At the r²SCAN level, MnCoSb2 (P-3m1) shows a magnetization M of 1.09 Bohr magnetons per atom.
According to r²SCAN, Y(BF4)3 (P63/m) has a magnetization M of 0.00 Bohr magnetons per atom.
According to r2SCAN+rVV10, LiCoC4O4 (P-43m, No. 215) has a magnetization M of 0.00 Bohr magnetons per atom.
At the r²SCAN level, MgFeTa4O12 (Cmmm) shows a magnetization M of 0.00 Bohr magnetons per atom.
According to r²SCAN, VIr3 (P63/mmc) has a magnetization M of 0.00 Bohr magnetons per atom.
According to r²SCAN, Fe2Co2GaTe (P-6, No. 174) has a magnetization M of 1.48 Bohr magnetons per atom.
At the HSE level, TeSe2O6 (P2_1/c, No. 14) shows a magnetization M of 0.00 Bohr magnetons per atom.
At the GGA-PBEsol level, Pt2SnSi (P2_1/m, No. 11) shows a magnetization M of 0.00 Bohr magnetons per atom.
At the GGA-PBEsol level, strontium selenate (SrSeO4) (Ia-3d, No. 230) shows a magnetization M of 0.00 Bohr magnetons per atom.
According to r²SCAN, Zr2GeSeS4 (Pnma, No. 62) has a magnetization M of 0.00 Bohr magnetons per atom.
At the r2SCAN+rVV10 level, LiAgSiS3 (C222_1, No. 20) shows a magnetization M of 0.00 Bohr magnetons per atom.
According to r2SCAN+rVV10, KBi3O3SIF (P2_1/m, No. 11) has a magnetization M of 0.00 Bohr magnetons per atom.
According to r²SCAN, BeGe (P213) has a magnetization M of 0.00 Bohr magnetons per atom.
According to r²SCAN, Sc17Ti4Ta4C21 (P-1) (remark: the magnetic order is undecided) has a magnetization M of 0.07 Bohr magnetons per atom.
At the r²SCAN level, BiW2Se2S2BrCl2 (P1, No. 1) shows a magnetization M of 0.00 Bohr magnetons per atom.
According to r²SCAN, Rb2CdSn2S4 (Iba2, No. 45) has a magnetization M of 0.00 Bohr magnetons per atom.
At the HSE06+D3 level, sodium niobate (NaNbO3) (P2_12_12_1, No. 19) shows a magnetization M of 0.00 Bohr magnetons per atom.
According to r²SCAN, Zn3Al2S6 (C2, No. 5) has a magnetization M of 0.00 Bohr magnetons per atom.
At the r²SCAN level, Sc5Ge4 (Pnma, No. 62) shows a magnetization M of 0.00 Bohr magnetons per atom.
At the r²SCAN level, Tm4Si2O7S3 (I4_1/amd, No. 141) (remark: 4f moments left out) shows a magnetization M of 0.00 Bohr magnetons per atom.
According to r²SCAN, NiPt2Zn (P4/mmm) has a magnetization M of 0.30 Bohr magnetons per atom.
According to r²SCAN, Tl2TiO3 (P21/m) has a magnetization M of 0.00 Bohr magnetons per atom.
At the r²SCAN level, NH4AgZn2F6 (Pmn2_1, No. 31) shows a magnetization M of 0.00 Bohr magnetons per atom.
At the r²SCAN level, Ca3Y3ScMg22 (R3m, No. 160) shows a magnetization M of 0.00 Bohr magnetons per atom.
According to r²SCAN, Nb9B2N8 (P-6m2) has a magnetization M of 0.00 Bohr magnetons per atom.
According to r²SCAN, silver tantalate (AgTaO3) (C2/m, No. 12) has a magnetization M of 0.00 Bohr magnetons per atom.
According to r²SCAN, BaAc4NiS4 (Cmcm, No. 63) has a magnetization M of 0.00 Bohr magnetons per atom.
At the HSE06+D3 level, rock-salt CaS (Fm-3m) shows a magnetization M of 0.00 Bohr magnetons per atom.
According to r²SCAN, TiV4Ge3 (I4/mcm) has a magnetization M of 0.00 Bohr magnetons per atom.
According to r²SCAN, Fe15Cu5Al9 (Cmmm, No. 65) has a magnetization M of 0.97 Bohr magnetons per atom.
At the r²SCAN level, W2Mn4Fe8Si4Bi5 (Cmmm, No. 65) shows a magnetization M of 1.52 Bohr magnetons per atom.
According to r2SCAN+rVV10, Pb7GdTh8Cl48 (P-3) (remark: the magnetic order is undecided) has a magnetization M of 0.11 Bohr magnetons per atom.